First-principles data

Calculations on MoOCl4 on non-crystalline SiO2 with 4.1 F per nm² (coverage 0.69 per nm², reacted: split into MoOCl3 (on O) and Cl (on Si), 1 Mo-Cl bond opened) with ωB97M-V//r2SCAN+rVV10 (remark: not checked against measurements; one small patch, and a learned potential made the glass; the surface is metastable, as it has a lower form; other products may be lower) yield an adsorption energy of the reacted state relative to the gas-phase molecule (negative if exothermic) of -1.03 eV.
Calculations on SiMe3(NHSiMe3) adsorbed on bare Si(100), with buckled dimers (p(2×2)) (coverage 0.85 per nm², reacted: split into SiC3H9 (on Si) and SiC3H10N (on Si), 1 Si-N bond opened) with RPBE-D3//r2SCAN+rVV10 (remark: the same calculation in r2SCAN+rVV10 missed its lab check; other products may be lower) yield an adsorption energy of the reacted state relative to the gas-phase molecule (negative if exothermic) of -2.25 eV.
With r2SCAN+rVV10, we obtain for ethyl thiol on an unpassivated molybdenum (110) surface (coverage 0.89 per nm², reacted: split into C2H5S (on Mo) and H (on Mo), 1 S-H bond opened) (remark: this method missed its lab check; other products may be lower) an adsorption energy of the reacted state relative to the gas-phase molecule (negative if exothermic) of -3.67 eV.
With rev-vdW-DF2//r2SCAN+rVV10, we obtain for AlMe3 adsorbed on bare rutile GeO2(110) (coverage 0.93 per nm², reacted: split into AlCH3 (on O) and 2 × CH3 (on Ge), 2 Al-C bonds opened) (remark: not checked against measurements; depends on the slab's thickness; counts from the monomer, though the vapour can be largely dimers; other products may be lower) an adsorption energy of the reacted state relative to the gas-phase molecule (negative if exothermic) of -3.59 eV.
Calculations on HBr/m-HfO2(-111) (clean surface) (coverage 0.76 per nm², reacted: split into Br (on Hf) and H (on O), 1 Br-H bond opened) with r2SCAN+rVV10 (remark: not checked against measurements; other products may be lower) yield an adsorption energy of the reacted state relative to the gas-phase molecule (negative if exothermic) of -2.30 eV.
Calculations on SiF4 on pristine rutile-type TiO2(110) (coverage 0.87 per nm², reacted: split into SiF3 (on O and Ti) and F (on Ti), 1 Si-F bond opened) with RPBE-D3//r2SCAN+rVV10 (remark: not checked against measurements; depends on the slab's thickness; other products may be lower) yield an adsorption energy of the reacted state relative to the gas-phase molecule (negative if exothermic) of -1.20 eV.
With HSE06-D3//r2SCAN+rVV10, we obtain for HF at the β-Si3N4(0001) surface with Cl and NH densities of 6.0 and 6.0 per nm² (coverage 0.67 per nm², reacted: split into F (on Si) and HCl (with Cl from the surface, unbound), 1 F-H bond opened) (remark: not checked against measurements; other products may be lower) an adsorption energy of the reacted state relative to the gas-phase molecule (negative if exothermic) of -0.69 eV.
Calculations on N2O adsorbed on bare NiSi(010), in the setting Pnma, whose b is the shortest axis (coverage 0.89 per nm², reacted: split into N2 (on Ni) and O (on Si), 1 N-O bond opened) with r2SCAN+rVV10 (remark: not checked against measurements; the thin slab distorts; the surface is metastable, as it has a lower form; other products may be lower) yield an adsorption energy of the reacted state relative to the gas-phase molecule (negative if exothermic) of -4.75 eV.